First-principles data

formula  symmetry  system  method  remark  result
InGaZnO4 (indium gallium zinc oxide)  No. 10  Mg–Si defect pair (Mg(Zn)–Si(Ga)), Ga and Zn ordered in rows, charge +1, C1 symmetry, local vibrational mode: the 3rd highest of 4, mostly of atoms other than the defect's Si  r2SCAN  -  normalized kinetic energy distribution (KED) weight in the mode for a neighboring O atom 1.68 Å away from the defect's Si 0.61; kinetic energy distribution (KED) fraction for the more strongly contributing of 2 O atoms located 1.66 Å from the defect Si 0.11; fractional contribution to the mode's kinetic energy from the smaller contributor of 2 oxygen atoms 1.66 Å from the defect's silicon 0.10; proportion of the vibrational mode's kinetic energy localised on the silicon of the defect 0.09; normalized kinetic energy distribution (KED) weight in the mode for a neighboring O atom 1.63 Å away from the defect's Si 0.05
monoclinic hafnium(IV) oxide  -  Ru dopant on a Hf site, charge +2, spin 1, about C1 symmetry, nucleus: Ru with 7 O at 1.85 to 2.13 Å, part of the defect and with the most spin  HSE06  -  Voronoi atomic spin population ρ 1.381 electrons; s-projected spin magnetization within the atom's PAW sphere 0.006 electrons; p contribution to the site's PAW-sphere spin magnetisation 0.010 electrons; integrated d spin density inside the atomic PAW sphere 1.346 electrons
alpha-quartz SiO2  P3221  Ga on Si's site next to N on O's site, charge 0, spin 1, about C1 symmetry, nucleus: O with 2 Si at 1.59 to 1.62 Å, 2.63 Å from the atom with the most spin  HSE06  -  p contribution to the site's PAW-sphere spin magnetisation 0.028 electrons
clean Ru(0001)  -  tricarbonyl(trimethylenemethane)ruthenium adsorbed on a full inhibitor layer of acetic acid (bound by AcOH → C2H3O2* + ½ H2; 7.6 per nm²), less one molecule per cell,, 1.57 nm² cell  rev-vdW-DF2//r²SCAN+rVV10  not checked against measurements; the inhibitors move aside, over an unknown barrier  molecular adsorption energy (negative if bound) -0.32 eV
grain-boundary F in bcc Mo, S3 (111)[1-10] symmetric tilt boundary  -  one solute atom per 0.69 nm²  PBEsol  only its sign in r2SCAN was checked against measurements  solute-induced change in the work of separation per solute atom in the Rice-Wang model, lowest-energy site on either fracture surface (negative = embrittling) -3.21 eV
H/Si(001)-(2×1) (fully covered apart from the reacting sites)  -  band of the symmetric Si-H stretch of SiH3 bonded to Ge (one mode per cell) at the reacting site after the step SiH3Cl(g) → SiH3* + Cl* (at the two atoms of one dimer (bare Ge and bare Ge)), 2.4 nm² cell  r²SCAN+rVV10  not checked against measurements; this method's intensities are noisy on Si and Ge, and weak ones by twofold or more; the product may have lower forms  infrared intensity per cell for polarization perpendicular to the surface 15 km/mol